DFT results

## Li5ScSn6 (P2/m)
DFT-r2SCAN results
imaginary part of the interband dielectric function at 0.5 eV: 71
imaginary part of the interband dielectric function at 0.75 eV: 60
imaginary part of the interband dielectric function at 1 eV: 45
imaginary part of the interband dielectric function at 1.25 eV: 39
imaginary part of the interband dielectric function at 1.5 eV: 35
imaginary part of the interband dielectric function at 2 eV: 22

## Y6CSe5 (C2/m)
DFT-r2SCAN results
remark: metallic, and in good metals electrons carry most of the heat
Pugh's ductility index (B/G): 1.65
longitudinal elastic wave velocity (vl): 5.11 km/s
shear wave velocity: 2.96 km/s
vm: 3.29 km/s
Debye temperature: 345 K
glass limit of κ_lat: 0.76 W m-1 K-1